First-principles data

Within PBE0-D3(BJ), gaseous BMe2(OPh) is found to have a B-C bond distance, center to ligand of 1.566 Å, a B-O bond distance, center to ligand of 1.371 Å, an IAO atomic charge at the B center of 0.49 e and a central-atom B charge from Bader charge analysis of 2.12 e.

Within ωB97X-D3(BJ), gaseous BMe(OtBu) (name: (tert-butoxo)(methyl)boron) is found to have a center-to-ligand B-C separation of 1.570 Å, a d(B–O) of 1.336 Å and a C–B–O interatomic angle of 123 degrees.

Within ωB97X-D3(BJ), gaseous BMe(OH)2 (name: dihydroxy(methyl)borane) is found to have a d(B–C) of 1.577 Å, a shortest distance from the central boron atom to a ligand oxygen atom of 1.368 Å, a maximum centre-to-ligand B–O distance of 1.379 Å, a min ∠C-B-O of 120 degrees, a widest angle at boron between B–C and B–O bonds of 123 degrees and an O–B–O valence angle of 117 degrees.

gaseous BMe2(NHMe)⁺ (doublet, cation of: dimethyl(methylamino)borane) was studied in ωB97X-D3(BJ), where its center-to-ligand B-C separation equals 1.555 Å, its d(B–N) equals 1.506 Å, its C–B–C valence angle equals 127 degrees, its min ∠C-B-N equals 116 degrees and its widest angle at boron between B–C and B–N bonds equals 117 degrees.

gaseous BMeCl2 was studied in PBE0-D3(BJ), where its B-C bond distance, center to ligand equals 1.551 Å, its B-Cl bond distance, center to ligand equals 1.751 Å, its IAO atomic charge at the B center equals 0.25 e and its central-atom B charge from Bader charge analysis equals 2.04 e.

Within PBE0-D3(BJ), gaseous [BMe2(SH)]2 is found to have a B-C bond distance, center to ligand of 1.590 Å, a B-S bond distance, center to ligand of 2.005 Å, an IAO atomic charge at the B center of 0.07 e, a central-atom B charge from Bader charge analysis of 1.82 e and a M···M distance (M = central atom) of 2.666 Å.

Within ωB97X-D3(BJ), gaseous B(CH2Ph)Cl2⁺ (doublet, cation of: (benzyl)dichloroborane) is found to have a center-to-ligand B-C separation of 1.613 Å, a shortest distance from the central boron atom to a ligand chlorine atom of 1.720 Å, a maximum centre-to-ligand B–Cl distance of 1.737 Å, a min ∠C-B-Cl of 118 degrees, a widest angle at boron between B–C and B–Cl bonds of 121 degrees and a Cl–B–Cl valence angle of 121 degrees.

the transition state of the gas-phase ligand metathesis of SiH(CH3)3 with BH3 yielding SiH2(CH3)2 and BH2CH3 (singlet PES) was studied in ωB97X-D3(BJ), where its bond-forming B···C distance equals 1.90 Å and its forming-bond B-C Mayer BO equals 0.48.

Within ωB97X-D3(BJ), gaseous BMe2(NH2)⁺ (doublet, cation of: aminodimethylborane) is found to have a center-to-ligand B-C separation of 1.568 Å, a d(B–N) of 1.471 Å, a C–B–C valence angle of 125 degrees and a C–B–N interatomic angle of 118 degrees.

gaseous BMe2Br was studied in PBE0-D3(BJ), where its B-C bond distance, center to ligand equals 1.555 Å, its B-Br bond distance, center to ligand equals 1.935 Å, its IAO atomic charge at the B center equals 0.30 e and its central-atom B charge from Bader charge analysis equals 1.93 e.

gaseous BMe2(NH2) was studied in PBE0-D3(BJ), where its B-C bond distance, center to ligand equals 1.577 Å, its B-N bond distance, center to ligand equals 1.399 Å, its IAO atomic charge at the B center equals 0.37 e and its central-atom B charge from Bader charge analysis equals 2.08 e.

gaseous BMe(OH) (name: hydroxo(methyl)boron) was studied in ωB97X-D3(BJ), where its d(B–C) equals 1.566 Å, its d(B–O) equals 1.348 Å and its C–B–O interatomic angle equals 123 degrees.